formula	case	theory	binding energy (positive if they attract) (In_Cd(+1) + In_Cd(+1) → In_Cd–In_Cd(+2)) [eV]
cubic CdTe	In at the Cd position adjacent to In at the Cd position	r2SCAN	-0.29